Relaxed structures from a DFT study of S on Sb's site at the Al core of the 30° Shockley partial in AlSb (F-43m)

They can include metastable forms and reference structures, such as a clean host or a free molecule. Learned potentials proposed many of the starting structures, and made any amorphous part.

The defect in the dipole's cell (Al288SSb287, charge +1), relaxed in r2SCAN:
576
Lattice="23.3494 -21.4254 1.0394 22.1577 21.4254 -0.9375 0 0 17.4789" pbc="T T T"
Sb 13.611 10.251 -0.398
Al 16.152 11.136 -0.264
Al 31.293 11.137 -0.333
Sb 18.731 6.686 -0.21
Sb 26.309 6.669 -0.181
Al 21.261 7.564 -0.175
Al 28.819 7.559 -0.242
Sb 21.229 10.238 -0.189
Sb 28.789 10.228 -0.245
Al 23.754 11.124 -0.185
Sb 16.179 13.821 -0.237
Al 18.721 14.698 -0.155
Al 26.272 14.688 -0.18
Sb 23.878 3.105 -0.091
Al 18.805 4.014 -0.138
Al 26.39 3.998 -0.118
Sb 23.754 13.799 -0.145
Sb 18.787 17.375 -0.062
Sb 26.297 17.363 -0.095
Al 24.003 0.434 0.043
Al 16.576 0.459 0.048
Al 21.325 18.282 -0.035
Sb 14.12 -0.486 0.137
Al 14.143 -3.168 0.299
Al 29.276 -3.119 0.258
Sb 31.913 -7.558 0.424
Sb 34.473 -3.908 0.425
Al 11.685 -6.866 0.498
Al 34.445 -6.616 0.527
Sb 11.713 -4.236 0.507
Sb 9.138 -7.634 0.64
Al 6.643 -3.154 0.773
Al 37.033 -3.079 0.922
Sb 6.693 -0.46 0.933
Al 4.243 0.483 1.046
Sb 44.887 -0.461 1.167
Al 42.387 0.446 1.236
Sb 4.599 3.141 1.319
Sb 37.201 -0.424 1.387
Al 7.17 4.01 1.395
Sb 7.233 6.69 1.495
Al 37.578 4.086 1.619
Sb 35.084 3.224 1.721
Sb 37.62 6.745 1.65
Al 9.786 7.547 1.702
Sb 12.44 3.075 1.827
Al 32.596 7.582 1.781
Sb 32.579 10.249 1.809
Al 12.342 11.17 1.763
Sb 14.911 6.684 1.87
Sb 30.099 6.676 1.926
Sb 17.428 10.251 1.936
Sb 10.435 -0.669 1.998
Al 14.97 4.006 1.955
Al 30.196 4.008 1.982
Sb 22.528 6.672 2.018
Al 17.448 7.572 1.961
Al 25.048 7.557 2.007
Sb 25.013 10.23 1.996
Al 19.963 11.13 1.994
Al 27.529 11.114 1.95
Sb 19.976 13.807 2.034
Sb 27.521 13.785 1.987
Sb 32.741 -0.462 2.127
Sb 20.082 3.116 2.071
Sb 27.685 3.108 2.054
Al 22.606 3.999 2.084
Al 22.504 14.697 2.051
Sb 22.556 17.374 2.144
Al 25.08 18.28 2.118
Sb 25.307 -0.458 2.222
Al 20.243 0.448 2.247
Al 27.816 0.436 2.188
Al 22.884 -17.391 2.344
Sb 17.735 -0.449 2.293
Al 12.821 0.448 2.254
Sb 20.349 -18.295 2.368
Sb 22.979 -14.717 2.436
Al 25.511 -13.827 2.448
Al 22.994 -6.687 2.449
Sb 22.933 -4.013 2.375
Al 17.881 -3.122 2.403
Al 25.455 -3.129 2.382
Al 17.972 -13.799 2.505
Sb 17.977 -11.131 2.53
Sb 25.541 -11.149 2.481
Al 28.075 -10.264 2.53
Al 20.495 -10.245 2.482
Sb 20.473 -7.573 2.464
Sb 28.071 -7.585 2.501
Al 15.423 -6.706 2.547
Sb 15.379 -4.031 2.498
Sb 30.565 -4.016 2.484
Al 33.09 -3.088 2.538
Al 30.604 -6.694 2.584
Al 10.399 -3.284 2.619
Al 35.059 0.704 2.61
Sb 33.163 -11.181 2.69
Al 12.937 -10.288 2.671
Sb 12.923 -7.627 2.706
Sb 35.715 -7.556 2.744
Al 7.874 -6.759 2.84
Sb 7.886 -4.095 2.906
Al 38.265 -6.707 2.986
Al 8.157 0.454 3.003
Sb 38.328 -4.029 3.082
Al 40.888 -3.149 3.176
Sb 3.07 -0.462 3.239
Al 0.575 0.456 3.303
Sb 41.15 -0.478 3.406
Al 38.657 0.393 3.518
Sb 8.493 3.081 3.564
Sb 38.795 3.097 3.748
Al 11.074 3.91 3.944
Al 33.864 4.164 3.947
Sb 11.071 6.614 3.917
Al 36.37 7.617 3.854
Sb 33.839 6.802 3.975
Al 13.607 7.553 4.031
Sb 13.609 10.249 3.974
Al 31.317 11.122 4.02
Al 28.837 7.565 4.122
Sb 28.802 10.235 4.12
Al 16.149 11.136 4.113
Sb 16.171 13.82 4.147
Sb 16.262 3.115 4.181
Sb 31.431 3.097 4.163
Al 18.799 4.004 4.239
Al 26.409 3.997 4.24
Sb 18.726 6.679 4.162
Sb 26.326 6.669 4.184
Al 21.258 7.561 4.198
Sb 21.231 10.237 4.181
Al 23.757 11.125 4.186
Sb 23.766 13.802 4.224
Al 18.712 14.697 4.223
Al 26.288 14.694 4.19
Al 31.52 0.402 4.335
Sb 23.895 3.109 4.272
Sb 18.769 17.374 4.327
Sb 26.339 17.374 4.272
Al 21.305 18.279 4.344
Sb 21.544 -0.451 4.419
Sb 29.022 -0.466 4.416
Al 24.049 0.439 4.401
Al 16.412 0.451 4.446
Sb 24.137 -18.289 4.526
Al 26.682 -17.388 4.547
Al 19.136 -17.397 4.593
Sb 26.771 -14.712 4.638
Al 21.729 -13.82 4.632
Sb 24.259 -7.58 4.643
Sb 19.155 -4.015 4.585
Sb 26.731 -4.026 4.591
Al 21.666 -3.122 4.552
Al 29.256 -3.129 4.634
Sb 13.882 -0.468 4.563
Sb 19.21 -14.718 4.67
Al 29.313 -13.828 4.708
Sb 21.749 -11.144 4.664
Sb 29.355 -11.145 4.729
Al 24.275 -10.256 4.663
Al 16.723 -10.248 4.727
Sb 16.701 -7.581 4.717
Al 19.213 -6.687 4.651
Al 26.788 -6.7 4.672
Al 14.101 -3.139 4.672
Sb 14.218 -11.156 4.822
Sb 31.914 -7.561 4.793
Sb 34.483 -3.912 4.785
Al 31.896 -10.257 4.85
Al 11.628 -6.696 4.873
Al 34.449 -6.619 4.893
Sb 11.593 -4 4.89
Sb 9.136 -7.633 5.002
Al 6.708 -3.162 5.139
Sb 6.968 -0.477 5.244
Al 35.117 0.723 5.229
Al 37.063 -3.103 5.265
Al 4.436 0.452 5.377
Sb 44.812 -0.463 5.567
Al 42.315 0.448 5.648
Sb 37.422 -0.474 5.725
Sb 4.62 3.126 5.677
Al 7.182 4 5.744
Al 37.602 4.092 5.945
Sb 7.241 6.683 5.852
Sb 37.633 6.751 6.016
Sb 35.113 3.247 6.103
Al 9.79 7.546 6.065
Al 12.34 11.173 6.133
Sb 12.399 3.048 6.219
Sb 14.898 6.665 6.244
Al 32.582 7.627 6.187
Sb 32.573 10.282 6.203
Al 14.947 3.981 6.332
Al 30.156 4.008 6.334
Sb 30.095 6.681 6.301
Al 17.438 7.56 6.332
Sb 17.425 10.241 6.307
Al 27.536 11.104 6.32
Sb 20.1 3.119 6.438
Sb 27.658 3.105 6.438
Sb 22.538 6.671 6.386
Al 25.059 7.552 6.373
Sb 25.018 10.224 6.364
Al 19.961 11.123 6.363
Sb 19.98 13.801 6.401
Sb 27.52 13.774 6.361
Al 22.508 14.696 6.416
Sb 32.968 -0.392 6.475
Al 22.626 3.999 6.453
Sb 22.565 17.373 6.504
Al 25.088 18.285 6.473
Sb 17.767 -0.451 6.595
Sb 25.283 -0.462 6.617
Al 20.269 0.449 6.579
Al 27.784 0.432 6.59
Al 22.898 -17.389 6.731
Sb 20.374 -18.297 6.767
Sb 22.982 -14.713 6.81
Al 25.51 -13.816 6.823
Sb 20.472 -7.57 6.841
Al 22.992 -6.687 6.823
Sb 15.384 -4.034 6.839
Sb 22.929 -4.014 6.753
Sb 30.591 -3.992 6.847
Al 17.885 -3.123 6.758
Al 25.45 -3.131 6.757
Al 12.666 0.428 6.805
Al 17.982 -13.793 6.868
Sb 17.982 -11.125 6.904
Sb 25.546 -11.139 6.851
Al 28.08 -10.254 6.903
Al 20.499 -10.242 6.855
Sb 28.082 -7.573 6.871
Al 15.43 -6.706 6.902
Al 33.12 -3.045 6.89
Al 12.939 -10.287 7.004
Sb 12.928 -7.627 7.001
Al 30.617 -6.676 6.951
Sb 33.164 -11.182 7.059
Sb 35.709 -7.554 7.117
Al 7.876 -6.785 7.218
Al 10.374 -3.282 7.193
Sb 7.867 -4.121 7.311
Al 38.254 -6.694 7.368
Sb 38.299 -4.01 7.479
Sb 3.115 -0.455 7.533
Al 40.86 -3.135 7.558
Al 0.616 0.458 7.622
Al 7.998 0.483 7.558
Sb 10.368 -0.664 7.809
Sb 41.041 -0.456 7.829
Al 38.537 0.478 7.976
Sb 8.455 3.112 7.953
Sb 38.78 3.152 8.124
Al 36.37 7.631 8.214
Al 11.051 3.926 8.325
Al 33.861 4.086 8.324
Sb 11.062 6.626 8.29
Sb 33.86 6.745 8.34
Sb 13.609 10.252 8.343
Al 13.602 7.557 8.401
Al 31.306 11.116 8.412
Sb 16.282 3.116 8.545
Sb 31.404 3.134 8.529
Sb 18.733 6.685 8.529
Al 28.834 7.55 8.499
Sb 21.232 10.237 8.55
Sb 28.798 10.22 8.497
Al 16.151 11.137 8.481
Sb 16.178 13.822 8.514
Al 31.628 0.472 8.627
Al 18.808 4.013 8.6
Al 26.417 3.995 8.632
Sb 26.321 6.666 8.563
Al 21.264 7.563 8.563
Al 23.757 11.122 8.553
Sb 23.756 13.797 8.593
Al 18.72 14.699 8.587
Al 26.275 14.686 8.558
Sb 26.299 17.361 8.643
Sb 23.897 3.107 8.656
Sb 18.784 17.376 8.682
Al 21.324 18.283 8.707
Sb 29.119 -0.451 8.754
Sb 21.499 -0.448 8.802
Al 24.013 0.435 8.785
Al 16.576 0.459 8.787
Sb 24.153 -18.29 8.904
Al 26.696 -17.39 8.911
Al 21.653 -3.119 8.925
Sb 14.12 -0.487 8.876
Al 19.14 -17.388 8.972
Sb 19.212 -14.711 9.041
Sb 26.777 -14.714 9.001
Al 21.731 -13.816 9.004
Sb 21.756 -11.14 9.034
Al 24.28 -10.251 9.035
Sb 24.268 -7.575 9.013
Al 19.201 -6.682 9.024
Al 26.797 -6.69 9.041
Sb 19.139 -4.008 8.958
Sb 26.746 -4.014 8.958
Al 14.144 -3.169 9.038
Al 29.275 -3.12 8.995
Al 29.321 -13.837 9.073
Sb 29.357 -11.151 9.097
Al 16.713 -10.244 9.095
Sb 16.685 -7.574 9.09
Sb 14.197 -11.128 9.191
Al 31.896 -10.259 9.219
Sb 31.91 -7.562 9.163
Al 11.687 -6.869 9.236
Sb 11.714 -4.239 9.246
Sb 34.459 -3.909 9.157
Al 34.441 -6.616 9.266
Sb 9.144 -7.651 9.383
Al 6.645 -3.157 9.509
Al 37.012 -3.06 9.658
Sb 6.694 -0.463 9.671
Al 4.245 0.483 9.785
Sb 44.883 -0.46 9.911
Al 42.383 0.449 9.978
Sb 37.172 -0.392 10.13
Sb 4.6 3.141 10.06
Al 7.171 4.011 10.134
Sb 7.234 6.691 10.235
Al 37.594 4.105 10.335
Sb 37.626 6.76 10.384
Al 9.787 7.548 10.442
Sb 35.082 3.314 10.55
Al 12.342 11.174 10.503
Sb 12.44 3.075 10.565
Sb 14.911 6.684 10.608
Al 32.603 7.581 10.555
Sb 32.582 10.248 10.58
Sb 10.436 -0.67 10.734
Al 14.97 4.006 10.692
Sb 30.104 6.676 10.682
Al 17.448 7.57 10.699
Al 25.05 7.557 10.744
Sb 17.429 10.249 10.676
Sb 25.015 10.229 10.734
Al 19.964 11.13 10.732
Al 27.532 11.113 10.687
Sb 27.523 13.783 10.725
Sb 20.084 3.116 10.809
Sb 27.702 3.108 10.826
Al 22.608 3.999 10.821
Al 30.214 4.008 10.757
Sb 22.53 6.671 10.757
Sb 19.978 13.807 10.772
Al 22.506 14.698 10.789
Sb 32.761 -0.443 10.888
Al 27.831 0.435 10.927
Sb 22.558 17.374 10.882
Al 25.082 18.28 10.856
Sb 25.318 -0.455 10.964
Sb 17.735 -0.448 11.033
Al 12.821 0.448 10.992
Al 20.243 0.448 10.985
Al 22.893 -17.391 11.106
Sb 22.937 -4.01 11.117
Al 17.881 -3.121 11.144
Al 25.46 -3.126 11.124
Sb 20.361 -18.295 11.15
Sb 22.982 -14.715 11.18
Al 17.979 -13.791 11.236
Al 25.514 -13.824 11.192
Sb 25.544 -11.146 11.222
Al 20.499 -10.241 11.221
Sb 20.476 -7.569 11.205
Sb 28.074 -7.581 11.242
Al 22.997 -6.684 11.189
Sb 15.38 -4.03 11.238
Sb 30.569 -4.007 11.223
Sb 17.981 -11.124 11.268
Al 28.078 -10.26 11.271
Al 15.423 -6.705 11.288
Al 30.607 -6.687 11.323
Al 33.095 -3.077 11.276
Sb 33.164 -11.178 11.432
Al 12.937 -10.286 11.408
Sb 12.923 -7.625 11.448
Al 10.4 -3.284 11.357
Al 35.047 0.795 11.354
Sb 35.714 -7.55 11.484
Al 7.876 -6.762 11.576
Sb 7.887 -4.097 11.643
Al 38.259 -6.687 11.728
Al 8.159 0.455 11.74
Sb 38.311 -3.998 11.825
Al 40.88 -3.143 11.915
Sb 3.073 -0.462 11.978
Al 0.58 0.457 12.042
Sb 41.135 -0.471 12.148
Al 38.64 0.398 12.256
Sb 8.497 3.081 12.302
Sb 38.729 3.1 12.506
Al 36.371 7.628 12.584
Al 11.076 3.911 12.682
Sb 11.073 6.616 12.656
Sb 13.611 10.25 12.712
Al 33.943 4.133 12.822
Sb 33.856 6.776 12.768
Al 13.608 7.554 12.769
Al 16.15 11.14 12.85
Al 31.309 11.137 12.768
Sb 16.259 3.115 12.918
Sb 18.725 6.678 12.9
Sb 26.321 6.672 12.927
Al 21.256 7.561 12.934
Al 28.83 7.572 12.863
Sb 21.231 10.237 12.918
Sb 28.798 10.241 12.863
Al 23.756 11.126 12.922
Sb 16.172 13.826 12.881
Al 26.288 14.696 12.927
Sb 23.885 3.108 13.014
Sb 31.488 3.1 12.958
Al 18.796 4.003 12.974
Al 26.396 3.999 12.985
Sb 23.766 13.803 12.961
Al 18.714 14.7 12.96
Sb 26.341 17.375 13.009
Al 24.046 0.438 13.137
Al 31.53 0.404 13.094
Sb 18.769 17.377 13.061
Al 21.306 18.28 13.08
Sb 21.542 -0.453 13.158
Sb 29.031 -0.46 13.163
Al 16.41 0.451 13.185
Sb 24.151 -18.29 13.278
Al 26.692 -17.386 13.292
Sb 19.154 -4.018 13.325
Sb 26.738 -4.02 13.333
Al 21.664 -3.124 13.292
Sb 13.88 -0.468 13.302
Al 19.101 -17.394 13.358
Sb 19.201 -14.72 13.408
Sb 26.775 -14.71 13.38
Al 21.726 -13.822 13.373
Al 29.317 -13.824 13.449
Sb 21.746 -11.146 13.404
Al 24.274 -10.255 13.404
Sb 24.261 -7.579 13.384
Al 19.212 -6.69 13.391
Al 26.791 -6.695 13.413
Al 14.1 -3.137 13.412
Al 29.265 -3.122 13.377
Sb 29.358 -11.14 13.469
Al 16.724 -10.251 13.465
Sb 16.7 -7.584 13.458
Sb 31.916 -7.553 13.533
Sb 34.476 -3.904 13.524
Sb 14.215 -11.149 13.563
Al 31.899 -10.251 13.591
Al 11.626 -6.693 13.614
Al 34.45 -6.615 13.636
Sb 11.592 -3.997 13.63
Sb 9.133 -7.621 13.747
Al 6.709 -3.16 13.875
Al 37.034 -3.062 14.006
Sb 6.971 -0.476 13.981
Al 35.098 0.898 13.983
Al 4.441 0.453 14.116
Sb 44.812 -0.462 14.304
Al 42.315 0.45 14.382
Sb 4.63 3.126 14.419
Sb 37.37 -0.405 14.475
Al 7.19 4.002 14.484
Sb 7.245 6.684 14.592
Al 37.441 4.038 14.684
S 35.118 3.299 14.789
Sb 37.576 6.702 14.753
Al 9.793 7.548 14.804
Al 32.57 7.641 14.935
Sb 32.568 10.293 14.948
Al 12.343 11.174 14.871
Sb 12.399 3.049 14.958
Sb 14.898 6.665 14.983
Sb 30.086 6.689 15.043
Sb 17.426 10.24 15.042
Al 14.947 3.981 15.071
Al 30.142 4.018 15.079
Sb 22.53 6.672 15.124
Al 17.438 7.56 15.07
Al 25.049 7.557 15.111
Sb 25.011 10.228 15.103
Al 19.961 11.124 15.1
Al 27.528 11.111 15.059
Sb 19.981 13.801 15.137
Sb 27.515 13.78 15.101
Sb 33.003 -0.319 15.239
Sb 20.088 3.117 15.175
Sb 27.648 3.105 15.178
Al 22.61 4 15.189
Al 22.509 14.696 15.154
Sb 22.566 17.374 15.241
Al 25.09 18.285 15.211
Sb 17.764 -0.453 15.334
Al 20.264 0.448 15.317
Al 27.769 0.433 15.327
Sb 25.272 -0.465 15.354
Sb 20.365 -18.296 15.507
Al 22.895 -17.386 15.471
Sb 22.981 -14.711 15.55
Sb 22.925 -4.022 15.493
Al 17.883 -3.125 15.497
Al 25.446 -3.135 15.497
Al 12.665 0.43 15.545
Al 17.952 -13.839 15.606
Al 25.512 -13.811 15.562
Sb 17.958 -11.161 15.643
Sb 25.55 -11.133 15.591
Al 20.48 -10.263 15.594
Al 28.086 -10.243 15.643
Sb 20.462 -7.587 15.58
Sb 28.094 -7.558 15.611
Al 15.429 -6.707 15.642
Al 22.984 -6.697 15.562
Sb 15.382 -4.035 15.578
Sb 30.62 -3.956 15.59
Al 33.161 -3.003 15.642
Al 12.936 -10.284 15.746
Sb 12.926 -7.626 15.742
Al 30.632 -6.651 15.692
Sb 33.166 -11.179 15.798
Sb 35.713 -7.552 15.856
Al 10.373 -3.279 15.933
Al 7.869 -6.771 15.957
Al 38.256 -6.684 16.097
Sb 7.864 -4.11 16.051
Sb 38.298 -3.995 16.2
Al 40.863 -3.134 16.294
Sb 3.118 -0.455 16.27
Al 7.999 0.484 16.297
Al 0.619 0.458 16.358
Sb 10.368 -0.662 16.55
Sb 41.045 -0.455 16.562
Al 38.541 0.462 16.725
Sb 8.458 3.113 16.694
Sb 38.693 3.142 16.841
Al 33.931 4.031 16.962
Sb 11.063 6.626 17.03
Sb 33.878 6.698 17.04
Al 36.371 7.628 16.964
Al 11.053 3.926 17.065
Al 13.604 7.556 17.14
Sb 31.443 3.131 17.227
Sb 16.28 3.115 17.285
Al 31.596 0.467 17.376
Sb 21.492 -0.453 17.539
Sb 29.094 -0.451 17.49
Sb 24.159 -18.29 17.635
Al 26.701 -17.389 17.646
Al 19.084 -17.39 17.682
Sb 26.779 -14.713 17.738
Al 21.722 -13.823 17.74
Sb 19.135 -4.014 17.696
Sb 26.746 -4.014 17.696
Al 21.649 -3.124 17.663
Sb 19.196 -14.718 17.781
Al 29.323 -13.836 17.811
Sb 21.748 -11.147 17.773
Sb 29.358 -11.149 17.835
Al 16.71 -10.253 17.836
Al 24.275 -10.255 17.773
Sb 16.682 -7.582 17.829
Sb 24.266 -7.578 17.751
Al 19.197 -6.688 17.762
Al 26.795 -6.691 17.779
Sb 14.192 -11.133 17.931
Al 31.898 -10.256 17.957
